First-principles data

* Suzuki-type Li6MgCl8 (space group Fm-3m): PBEsol formation energy -1.9 eV per atom